Computed values

rhombohedral ScAlO₃ (scandium orthoaluminate) (R32) / DFT (PBEsol) (remark: doubtful) / effective mass of electrons 1.81 m_e
trigonal Sn₂TiS₄Se₂ (P3m1), neutral vacant selenium site (Va_Se) (next to 3 Ti), 36-atom cell / DFT-LDA (remark: doubtful: the moment doesn't fit the electron count, so bands are partly filled on this k-mesh) / calculated highest occupied to lowest unoccupied eigenvalue gap 0.000 eV
CrGeTe₂, (10-10) thin film, about 11 Å thick (on the ordered crystal's own axes) / DFT (PBEsol) / net magnetic moment μ 1.00 μB/atom
tetragonal zircon BiVO4 (I41/amd) / HSE06 hybrid DFT / calculated band gap Eg 3.82 eV
monoclinic Al₂GaInN₄ (010) surface (Cm), 8.1 Å film / PBE0@PBE / ionization potential 6.67 eV
rhombohedral GaBP₂ (R3m), neutral phosphorus-on-gallium antisite defect (P_Ga), 28-atom cell / r2SCAN meta-GGA / calculated max. energy gap near EF 0.584 eV / calculated highest occupied to lowest unoccupied eigenvalue gap 0.387 eV
alpha-sodium aluminum dioxide (11-20) surface, 4.3 Å film / r2SCAN meta-GGA / conduction band minimum below the vacuum level 1.96 eV
Sn2TeS2Se (Cm), sheet, 1 layer / DFT-LDA / cleaving energy 0.31 J/m²
monoclinic Ni₂CoTi₃GeSi₂ (Pm) / DFT (PBE) / N(E) within ~0.4 eV of EF 0.769 states/eV per atom / ΔH_mix relative to Ti₃Co₃GeSi₂ (P-6) and Ti₃Ni₃GeSi₂ (P-6) 4.001 meV atom⁻¹
trigonal Pt₃Se₄Te₂ (P3m1), isolated sheet, 1 layer / PBE+D3(BJ) / cleaving energy 0.82 J/m²
tetragonal Rh₂WTi (110) surface (P4/mmm), 5.9 Å film / rev-vdW-DF2 / N(E) within ~0.2 eV of EF 0.975 states/eV per atom
hexagonal SnGe₃ (P-6m2), bismuth-on-tin substitution (Bi_Sn), 25% Bi / PBEsol+D3(BJ) / calculated highest occupied to lowest unoccupied eigenvalue gap 0.000 eV
monoclinic Ge₇Si (C2/m) / r2SCAN meta-GGA (remark: doubtful: it includes the strain energy of another functional's geometry) / heat of formation 0.01 eV/atom
B1 yttrium(III) nitride (110) surface, 6.9 Å film / r2SCAN meta-GGA / surface energy per unit area 2.23 J/m²
YNi2Si2 (I4/mmm), (100) surface, 7.9 Å film / DFT (PBEsol) / surface energy per unit area 2.02 J/m²
TaVO5 (P21/m), (010) surface, 5.6 Å film / DFT (PBE) / surface energy per unit area 0.43 J/m²